{"formula": "antiferrodistortive O3SrTi", "case": "vacancy on the Ti sublattice (V_Ti), charge -4, atom: Sr with 12 O at 2.57 to 2.98 Å, 3.2 Å from the defect", "xc": "r2SCAN ΔSCF", "remark": "such values missed their lab check, which had only other elements", "Sr 3d core-electron binding energy shift (ΔCEBE) relative to the pristine lattice [eV]": 0.06, "initial-state component of the strontium 3d XPS chemical shift, referenced to the defect-free host [eV]": 0.07, "final-state relaxation contribution to the Sr 3d BE shift from the perfect-lattice value [eV]": -0.01}